DFT results

At the HSE06 ΔSCF on r²SCAN+rVV10 geometries level, a surface Hf atom (bonded to 6 O, and to Cl of the adsorbate; 1.7 Å below the adsorbate-free surface's top heavy atom) beside the adsorbed product of the step O-H* + O-HfCl3* → (O)2HfCl2* + HCl (earlier: HfCl4 binds at O-H and loses Cl as HCl) on hydroxylated monoclinic HfO₂ (1̄11) facet with 2.3 terminal OH and 2.3 μ-OH groups per nm² (coverage 0.76 per nm²) (remark: its lab check passed, but had no case like this; its calibration, in a metal, may not carry over; the product may have lower forms; less sure for a transition metal in a compound) shows a core-level Hf 4f7/2 binding energy (from the vacuum level of the adsorbate-free surface, calibrated to one measured line) of 21.70 eV.